[HSE06] trigonal Al6Cu2Ru (0001) (P-3m1, #164), 10.2-Å-thick slab: calculated energy gap = 0.00 eV
[HSE06] orthorhombic Ni5PdFe4 (110) (Pmmm, #47), 4.1-Å-thick slab: calculated energy gap = 0.00 eV
[TASK] tetragonal Pb3MgS2SeTe (I4mm, #107): calculated energy gap = 1.58 eV
[r²SCAN] tetragonal USiS (100) (P4/nmm, #129), 7.4-Å-thick slab: calculated energy gap = 0.00 eV
[HSE06] tetragonal Ga3NiRh2 (101) (P4/mmm, #123), 11.3-Å-thick slab: calculated energy gap = 0.00 eV
[r²SCAN] tetragonal PtFeTi2Sb2 (I-42d, #122): calculated energy gap = 1.05 eV
[PBEsol] tetragonal YGeS (P4/nmm, #129): calculated energy gap = 0.00 eV
[BLYP] HfPdSb (Pnma), (010) surface, 6.5 Å film: calculated energy gap = 0.00 eV